Simulation summary

Within transition-state theory on optB88-vdW//r2SCAN+rVV10, the reaction [C4H9S]* + Mo(MeCp)(CO)2(NO) → MeCp* + [C4H9S]Mo(CO)2(NO) (Mo(MeCp)(CO)2(NO) = dicarbonyl(methylcyclopentadienyl)(nitrosyl)molybdenum) at a full inhibitor layer of butanethiol (bound by BuSH → C4H9S* + ½ H2; 6.1 per nm²), less one molecule per cell, on W(110) (clean surface) (10 Pa gas pressure, 1.48 nm² cell) (remark: not checked against measurements; from a constrained structure, not a true saddle; the final products' energy is unknown; the reference layer relaxed to a lower form; with estimated vibrations) is found to have a log₁₀ of the net reaction rate per surface site (s⁻¹) at 150 °C, side reactions ignored of -35.5, a log₁₀ of the net reaction rate per surface site (s⁻¹) at 250 °C, side reactions ignored of -29.7 and a log₁₀ of the net reaction rate per surface site (s⁻¹) at 350 °C, side reactions ignored of -25.7.
Within transition-state theory on rev-vdW-DF2//r2SCAN+rVV10, the reaction C4H10N* + H2 → BuNH2 + H* at a full inhibitor layer of butylamine (bound by BuNH2 → C4H10N* + ½ H2; 2.5 per nm²) on Ru(0001) (clean surface) (10 Pa gas pressure, 1.57 nm² cell) (remark: r2SCAN+rVV10 missed its lab check on layers' densities and losses; a lower path may exist; the loss may only thin the layer) is found to have a log₁₀ of the net reaction rate per surface site (s⁻¹) at 150 °C, side reactions ignored of 0.0, a log₁₀ of the net reaction rate per surface site (s⁻¹) at 250 °C, side reactions ignored of 0.7, a log₁₀ of the net reaction rate per surface site (s⁻¹) at 350 °C, side reactions ignored of 1.2 and a log₁₀ of the net reaction rate per surface site (s⁻¹) at 450 °C, side reactions ignored of 1.6.
The reaction [C6H5N]H* + Ru(EtCp)(NC4H4) → [C6H5N]Ru(NC4H4)* + EtCpH (Ru(EtCp)(NC4H4) = (ethylcyclopentadienyl)(pyrrolyl)ruthenium) at a full inhibitor layer of aniline (bound by aniline → C6H6N* + ½ H2; 4.5 per nm²), less one molecule per cell, on bare (100) face of TiN (10 Pa gas pressure, 1.78 nm² cell) was studied in transition-state theory on r2SCAN+rVV10 (remark: not checked against measurements; from a constrained structure, not a true saddle; the final products' energy is unknown; with estimated vibrations), where its log₁₀ of the net reaction rate per surface site (s⁻¹) at 150 °C, side reactions ignored equals -31.4, its log₁₀ of the net reaction rate per surface site (s⁻¹) at 250 °C, side reactions ignored equals -25.6 and its log₁₀ of the net reaction rate per surface site (s⁻¹) at 350 °C, side reactions ignored equals -21.6.
The reaction O-H* + MoO2Cl2 → O-MoO2Cl* + HCl at a full inhibitor layer of bis(dimethylamino)dimethylsilane (bound by SiMe2(NMe2)2 + H* → SiC4H12N* + C2H7N; 1.7 per nm²), less one molecule per cell, on a-HfO₂ with an OH site density of 6.7 sites/nm² (10 Pa gas pressure, 1.19 nm² cell) was studied in transition-state theory on optB88-vdW//r2SCAN+rVV10 (remark: not checked against measurements; a lower path may exist; from a constrained structure, not a true saddle; includes a rearrangement of the surface; one patch of a glass that a learned potential made; the top may be a constrained point on the way into the layer; with estimated vibrations), where its log₁₀ of the net reaction rate per surface site (s⁻¹) at 250 °C, side reactions ignored equals 4.2, its log₁₀ of the net reaction rate per surface site (s⁻¹) at 400 °C, side reactions ignored equals 3.8 and its log₁₀ of the net reaction rate per surface site (s⁻¹) at 550 °C, side reactions ignored equals 3.2.
Within transition-state theory on ωB97M-V//r2SCAN+rVV10, the reaction O-H* + Ru(EtCp)2 → O-Ru(EtCp)* + EtCpH (Ru(EtCp)2 = bis(ethylcyclopentadienyl)ruthenium) at a full inhibitor layer of tris(dimethylamino)(methyl)silane (bound by SiMe(NMe2)3 + H* → SiC5H15N2* + C2H7N; 1.4 per nm²) on a-SiO₂ with an OH site density of 4.1 sites/nm² (10 Pa gas pressure, 1.45 nm² cell) (remark: not checked against measurements; one patch of a glass that a learned potential made; the slab has a lower form; with estimated vibrations) is found to have a log₁₀ of the net reaction rate per surface site (s⁻¹) at 150 °C, side reactions ignored of -24.4 and a log₁₀ of the net reaction rate per surface site (s⁻¹) at 250 °C, side reactions ignored of -20.4.
The reaction TiI4 → TiI3* + I* at a full inhibitor layer of aniline (bound by aniline → C6H6N* + ½ H2; 5.4 per nm²) on Cu(111) (clean surface) (10 Pa gas pressure, 1.48 nm² cell) was studied in transition-state theory on rev-vdW-DF2//r2SCAN+rVV10 (remark: not checked against measurements; from a constrained structure, not a true saddle; its electronic state is in doubt; the final products' energy is unknown; with estimated vibrations), where its log₁₀ of the net reaction rate per surface site (s⁻¹) at 250 °C, side reactions ignored equals -37.8, its log₁₀ of the net reaction rate per surface site (s⁻¹) at 400 °C, side reactions ignored equals -29.5 and its log₁₀ of the net reaction rate per surface site (s⁻¹) at 550 °C, side reactions ignored equals -24.2.